Calculated properties

tetragonal CsTlI₄ (space group I4̄, #82) was studied in PBE, where its crystallographic density Dx equals 4.23 g/cm³ and its cohesive energy (E_coh) equals 2.07 eV per atom.

Within r2SCAN, rhombohedral RbRuO₃ (space group R3̄, #148) is found to have a formation energy per atom of -1.29 eV per atom.

orthorhombic Pt₅Al₃ (space group Pbam, #55) was studied in PBE, where its incompressibility equals 200 GPa.

monoclinic K₂GeTeS₂ (space group C2/m, #12) was studied in DD-r2SCANH with spin-orbit coupling, where its offset of the lowest direct gap above the band gap computed with DD-r²SCANH equals 0.17 eV.